Simulation summary

Formula, Symmetry, Method, Result
Sc2TiRu5Si2, P4/mbm, r2SCAN meta-GGA, ε2^inter(3 eV) 22; ε2^inter(5 eV) 12
monoclinic In2SnBi3, P2_1/m, r²SCAN+rVV10, ε2^inter(0.5 eV) 200; ε2^inter(0.75 eV) 113; ε2^inter(1 eV) 79; ε2^inter(1.25 eV) 62; ε2^inter(1.5 eV) 43; ε2^inter(2 eV) 21